{"formula": "reaction Rh(acac)(cod)* → Rh(acac)* + cod* on Rh(211) precovered with 4.5 Si per nm²", "case": "1.78 nm² cell, acac: acetylacetonate, cod: 1,5-cyclooctadiene", "xc": "harmonic transition-state theory on optB88-vdW//rev-vdW-DF2", "remark": "the same calculation in rev-vdW-DF2 missed its lab check on clean surfaces' barriers; DFT didn't follow the whole path; may be too fast, as any rise to the separated fragments isn't counted", "200 °C forward rate constant, log10(k/s⁻¹)": 3.4, "300 °C forward rate constant, log10(k/s⁻¹)": 5.3, "400 °C forward rate constant, log10(k/s⁻¹)": 6.6, "log₁₀ of the surface reaction probability per collision from the gas phase at 300 °C": 0.0}
{"formula": "CH₃CH(CH₃)OH* → CH₃C(CH₃)OH* + H* step on iridium(111) carrying 2.5 preadsorbed N,N'-dimethylacetamidinate (Me-amd) ligands per nm²", "case": "1.61 nm² cell, Me-amd: N,N'-dimethylacetamidinate", "xc": "harmonic transition-state theory on r2SCAN+rVV10//rev-vdW-DF2", "remark": "the same calculation in rev-vdW-DF2 missed its lab check on clean surfaces' barriers; may be too fast, as any rise to the separated fragments isn't counted", "200 °C forward rate constant, log10(k/s⁻¹)": 3.9, "300 °C forward rate constant, log10(k/s⁻¹)": 5.3, "400 °C forward rate constant, log10(k/s⁻¹)": 6.3}
{"formula": "SiCl₂F* → SiCl₂* + F* on Co/Si-terminated CoSi₂(110)", "xc": "harmonic transition-state theory on rev-vdW-DF2", "remark": "this method missed its lab check on barriers", "200 °C forward rate constant, log10(k/s⁻¹)": 7.8, "300 °C forward rate constant, log10(k/s⁻¹)": 8.6, "400 °C forward rate constant, log10(k/s⁻¹)": 9.2, "log10(k_rev/s⁻¹) at 300 °C, per site at unit coverages": 10.9}
{"formula": "the reaction CH3OH* → CH3* + OH* on Mo(110) precovered with 1.7 PhEt per nm²", "case": "1.75 nm² cell, PhEt: ethylbenzene", "xc": "harmonic transition-state theory on rev-vdW-DF2", "remark": "this method missed its lab check on clean surfaces' barriers; the search may have missed a lower arrangement of the layer", "200 °C forward rate constant, log10(k/s⁻¹)": 3.7, "300 °C forward rate constant, log10(k/s⁻¹)": 5.5, "400 °C forward rate constant, log10(k/s⁻¹)": 6.7, "log10(k_rev/s⁻¹) at 300 °C, per site at unit coverages": -11.8, "base-10 logarithm of the reaction probability per incident gas molecule at 300 °C, if not blocked by the layer": -5.5}
{"formula": "the reaction Hf(NH)F4* + H* → Hf(NH)F3* + HF* on Hf/N-terminated HfN(100)", "xc": "harmonic transition-state theory on rev-vdW-DF2", "remark": "this method missed its lab check on barriers; freeing the products takes more than this barrier; only an estimate, as no saddle converged; a reactant or product has no intact minimum", "lg(kf/s⁻¹) at 200 °C, site-normalised, unit coverages": -18.8, "lg(kf/s⁻¹) at 300 °C, site-normalised, unit coverages": -13.2, "lg(kf/s⁻¹) at 400 °C, site-normalised, unit coverages": -9.2}
{"formula": "H loss from adsorbed AlH(CH₃)₂ to give Al(CH₃)₂* and H* on the Al/Ni termination of NiAl(110) in the presence of preadsorbed Ni (22.4 atoms nm⁻²)", "case": "in-plane cell area 0.94 nm²", "xc": "harmonic transition-state theory on rev-vdW-DF2", "remark": "this method missed its lab check on clean surfaces' barriers; the surface itself rearranges; the program warned about an electronic state; the layer rearranges into a higher form than its reference, and a lower one may exist; an adsorbed state may be short-lived; it may split as it lands", "200 °C forward rate constant, log10(k/s⁻¹)": 12.4, "300 °C forward rate constant, log10(k/s⁻¹)": 12.6, "400 °C forward rate constant, log10(k/s⁻¹)": 12.6}
{"formula": "reaction Si₂Cl₆* → SiCl₂SiCl₃* + Cl* on Si-terminated TaSi₂(101̄2) precovered with 2.6 N(CH₃)₂ per nm²", "case": "in-plane cell area 1.53 nm²", "xc": "harmonic transition-state theory on optB88-vdW//rev-vdW-DF2", "remark": "the same calculation in rev-vdW-DF2 missed its lab check on clean surfaces' barriers; may be too fast, as any rise to the separated fragments isn't counted", "200 °C forward rate constant, log10(k/s⁻¹)": 1.1, "300 °C forward rate constant, log10(k/s⁻¹)": 3.2, "400 °C forward rate constant, log10(k/s⁻¹)": 4.6, "base-10 logarithm of the reaction probability per incident gas molecule at 300 °C, if not blocked by the layer": -6.0}
{"formula": "the reaction Ru(Me-amd)2(CO)2* → Ru(Me-amd)(CO)2* + Me-amd* on Ru(0001) precovered with 5.0 H per nm²", "case": "1.59 nm² cell, Me-amd: N,N'-dimethylacetamidinate", "xc": "harmonic transition-state theory on RPBE//rev-vdW-DF2", "remark": "the search may have missed a lower arrangement of the layer; may be too fast, as any rise to the separated fragments isn't counted", "200 °C forward rate constant, log10(k/s⁻¹)": 10.5, "300 °C forward rate constant, log10(k/s⁻¹)": 11.1, "400 °C forward rate constant, log10(k/s⁻¹)": 11.5, "base-10 logarithm of the reaction probability per incident gas molecule at 300 °C, if not blocked by the layer": -9.5}
{"formula": "the reaction Si2Cl6* → SiCl2SiCl3* + Cl* on Si-terminated Mo3Si(110) precovered with 5.2 I per nm²", "case": "1.35 nm² cell", "xc": "harmonic transition-state theory on optB88-vdW//rev-vdW-DF2", "remark": "the same calculation in rev-vdW-DF2 missed its lab check on clean surfaces' barriers; a lower path may have been missed; only an estimate, as no saddle converged; may be too fast, as any rise to the separated fragments isn't counted", "200 °C forward rate constant, log10(k/s⁻¹)": 0.9, "300 °C forward rate constant, log10(k/s⁻¹)": 2.8, "400 °C forward rate constant, log10(k/s⁻¹)": 4.1, "base-10 logarithm of the reaction probability per incident gas molecule at 300 °C, if not blocked by the layer": -7.3}
{"formula": "reaction Ru(dmbd)(CO)3* → Ru(dmbd)(CO)2* + CO* on Al-terminated RuAl(100) precovered with 22.3 Ru per nm²", "case": "1.61 nm² cell, dmbd: 2,3-dimethylbutadiene", "xc": "harmonic transition-state theory on RPBE//rev-vdW-DF2", "remark": "an adsorbed state may be short-lived; it may split as it lands; the search may have missed a lower arrangement of the layer; may be too fast, as any rise to the separated fragments isn't counted", "200 °C forward rate constant, log10(k/s⁻¹)": 12.2, "300 °C forward rate constant, log10(k/s⁻¹)": 12.4, "400 °C forward rate constant, log10(k/s⁻¹)": 12.5}
{"formula": "reaction CoCp2* → Co(cyclo[CCHCHCHCH])(Cp)* + H* on Co/Si-terminated CoSi(100) precovered with 14.1 Si per nm²", "case": "in-plane cell area 1.56 nm²", "xc": "harmonic transition-state theory on rev-vdW-DF2", "remark": "this method missed its lab check on clean surfaces' barriers; may be too fast, as any rise to the separated fragments isn't counted", "200 °C forward rate constant, log10(k/s⁻¹)": 7.7, "300 °C forward rate constant, log10(k/s⁻¹)": 8.5, "400 °C forward rate constant, log10(k/s⁻¹)": 9.2, "log₁₀ of the surface reaction probability per collision from the gas phase at 300 °C": -0.3}
{"formula": "the reaction CO2* → CO* + O* on Si-terminated tetragonal MoSi2(112) precovered with 12.1 O per nm²", "case": "1.24 nm² cell", "xc": "harmonic transition-state theory on optB88-vdW//rev-vdW-DF2", "remark": "the same calculation in rev-vdW-DF2 missed its lab check on clean surfaces' barriers; the surface itself rearranges; the layer rearranges into a higher form than its reference, and a lower one may exist; the layer has a lower arrangement that the search missed; the barrier may be too high, as the path starts above the reactants' lowest state; may include a further rebuilding of the surface", "200 °C forward rate constant, log10(k/s⁻¹)": 8.2, "300 °C forward rate constant, log10(k/s⁻¹)": 9.6, "400 °C forward rate constant, log10(k/s⁻¹)": 10.5}
{"formula": "reaction Al(CH3CH(CH2)CH3)2* + ZrCp2Cl2* → Al(CH3CH(CH2)CH3)2Cl* + ZrCp2Cl* on Al-terminated D023-ZrAl3(110)", "xc": "harmonic transition-state theory on optB88-vdW//rev-vdW-DF2", "remark": "the same calculation in rev-vdW-DF2 missed its lab check on barriers", "lg(kf/s⁻¹) at 200 °C, site-normalised, unit coverages": 5.1, "lg(kf/s⁻¹) at 300 °C, site-normalised, unit coverages": 6.1, "lg(kf/s⁻¹) at 400 °C, site-normalised, unit coverages": 6.8, "log10(k_rev/s⁻¹) at 300 °C, per site at unit coverages": 3.1}
{"formula": "O transfer to the surface (WO₂Cl₂* → WOCl₂* + O*) on the Si-terminated (112) slab of tetragonal WSi₂ with a preadsorbed H layer of 7.2 atoms nm⁻²", "case": "in-plane cell area 1.24 nm²", "xc": "harmonic transition-state theory on RPBE//rev-vdW-DF2", "remark": "the layer rearranges into a higher form than its reference, and a lower one may exist; may be too fast, as any rise to the separated fragments isn't counted", "200 °C forward rate constant, log10(k/s⁻¹)": 2.0, "300 °C forward rate constant, log10(k/s⁻¹)": 3.9, "400 °C forward rate constant, log10(k/s⁻¹)": 5.1}
{"formula": "reaction vtms* → Si(CH3)3* + CH2CH* on Al/Cu-terminated θ-CuAl2(101)", "case": "vtms: vinyltrimethylsilane, SiC5H12", "xc": "harmonic transition-state theory on RPBE//rev-vdW-DF2", "remark": "the surface itself rearranges; the reactant is unbound in this method, so this means little", "200 °C forward rate constant, log10(k/s⁻¹)": -2.5, "300 °C forward rate constant, log10(k/s⁻¹)": 0.0, "400 °C forward rate constant, log10(k/s⁻¹)": 1.8}